DFT results

free-standing (111) slab of monoclinic (P21/c) Hf0.5Zr0.5O2 with 5 cation layers, hafnium planes alternating with zirconium planes, each surface having 2 oxygen atom(s) per 49 Å² cell replaced with 2 fluorine atoms apiece; one-shot HSE06 on r2SCAN+rVV10 orbitals and geometries (remark: not checked against measurements; the k-mesh can miss a band edge); bulk-referenced EA on the higher-vacuum-level side of the slab: 3.80 eV; depth of the bulk conduction band minimum below vacuum on the lower-vacuum-level side: 3.75 eV
a free-standing (111) film of 2 cation layers cut from monoclinic (P21/c) HfO2, with 4 H2O taken up on each face per 49 Å² cell; one-shot HSE06 on r2SCAN+rVV10 orbitals and geometries (remark: not checked against measurements; sensitive to the arrangement of H; the k-mesh can miss a band edge); electron affinity from the bulk CBM, averaged over both surfaces: 1.38 eV